Ta3NbV2N6 (space group P321)
functional: DFT-PBEsol
formation energy referenced to the P321 phases of TaNbN2 and TaVN2: 19.30 meV per atom